DFT results

α-cristobalite SiO2(101) with 4.9 single silanols per nm², V atom (in Cl2HOV; bonded to O and 2 Cl, and to O of the surface) of the adsorbed product of the step O-VCl3* + H2O → O-VCl2(OH)* + HCl (earlier: VCl4 binds at O-H and loses Cl as HCl), coverage 0.61 per nm²; PBEsol ΔSCF on r²SCAN+rVV10 geometries (remark: its lab check passed, but had no case like this; its calibration, in a metal, may not carry over; the product may have lower forms; less sure, as electrons probably drifted into a level that the hole pulls down; about the mean of a spin-split line; less sure for a transition metal in a compound); core-level V 2p3/2 binding energy (from the vacuum level of the adsorbate-free surface, calibrated to one measured line): 522.00 eV